Computed values

Task: estimate the r²SCAN on r²SCAN+rVV10 geometries result for a free-standing (001) film of 3 cation layers cut from monoclinic (P21/c) HfO2 (bare) (remark: not checked against measurements; it may have no barrier to the lower form; only metastable).
Answer: surface energy (mean of both faces) 2.0 J/m², energy relative to the bulk monoclinic (P21/c) phase 1090.8 meV per cation and magnitude of the difference between its faces' vacuum levels 0.24 eV

Q: What does LDA on r²SCAN+rVV10 geometries give for a freestanding Hf0.5Zr0.5O2 membrane with (011) faces and 12 cation layers, derived from the polar oIII polymorph (Pca2_1) (polar axis c, Hf and Zr in alternate planes, 1×2 cell, with 1 × (O²⁻ added on the positive face and O²⁻ taken off on the negative face) per 75 Å² cell) (remark: not checked against measurements)?
A: The surface energy (mean of both faces) is 1.8 J/m², the energy relative to the bulk monoclinic (P21/c) phase is 388.2 meV per cation, the energy of the crystal that it was cut from relative to the bulk monoclinic (P21/c) phase is 43.3 meV per cation and the vacuum level at the polarization's positive face minus that at its negative face is -0.03 eV.

Q: What does LDA on r²SCAN+rVV10 geometries give for a T-phase (P42/nmc) ZrO2 (110) film with 6 layers of metal ions and vacuum on both sides (indexed on a 3.6 × 3.6 × 5.2 Å cell, with 4 H2O taken up on each face per 26 Å² cell) (remark: the same calculation in r2SCAN+rVV10 missed its lab check)?
A: The surface energy (mean of both faces, relative to the crystal and free H2O at 0 K) is -1.8 J/m² and the energy change from the bare film (per H2O taken up, negative if favorable) is -1.650 eV.